DFT results

| Compound | Symmetry | Functional | Theoretical energy band gap [eV] |
|---|---|---|---|
| TiSnS2Te2 | P3m1 | HISS | 0.0 |
| Ti3Mo2WGe2Si | Amm2 | HISS | 0.0 |